Calculated properties

Calculations on Mn substituting for C in 4H-SiC (P6_3mc) (polytype 4H, k site, charge state +2, 3 unpaired e⁻, off-site relaxation to Mn_i-V_C-like configuration) with HSE (remark: from a small supercell, whose images affect the defect strongly) yield a smallest eigenvalue of the on-site force-constant matrix of Mn of 14.6 eV/Å², an on-site IFC of Mn (intermediate axis) of 24.2 eV/Å² and a Mn self-force constant along the stiffest principal axis of 24.3 eV/Å².

Calculations on Mn on Ga's site in wurtzite GaN (P63mc) (charge -1, 5 unpaired electrons) with HSE yield a smallest eigenvalue of the on-site force-constant matrix of Mn of 12.2 eV/Å², an on-site IFC of Mn (intermediate axis) of 12.6 eV/Å² and a Mn self-force constant along the stiffest principal axis of 12.6 eV/Å².

With HSE, we obtain for Mn substituting for Ga in ZB GaAs (net charge: -1, number of unpaired electrons: 5) an isotropic on-site force constant of Mn of 8.2 eV/Å².